First-principles data

r²SCAN gives Ag2Ca3 (P4/mbm) a ħω_p (intraband, unscreened) of 3.95 eV, a lowest bare plasma energy over all polarisations of 3.80 eV, a lowest plasmon frequency of 4.02 eV, a transparency bandwidth above the plasmon resonance of 0.00 eV, a plasmonic quality factor −ε1/ε2 at 633 nm of 1.7 and a solar-weighted absorptance of an optically thick sample of 25 %.

r2SCAN+rVV10 gives Ir3AuBi8 (R-3) a density of states at the Fermi energy including spin-orbit interaction of 0.71 per eV per atom.